DFT results

GdCd2 (space group P6/mmm) by r2SCAN → states at the Fermi level per eV per atom of its element (Gd 5d) 1.16, states at the Fermi level per eV per atom of its element (Gd 4f) 0.042, states at the Fermi level per eV per atom of its element (Cd 4d) 0.011
Mn4Sb3 (space group C2/m, No. 12) by r2SCAN → states at the Fermi level per eV per atom of its element (Mn 3d) 0.35, states at the Fermi level per eV per atom of its element (Sb 5s) 0.020, states at the Fermi level per eV per atom of its element (Sb 5p) 0.33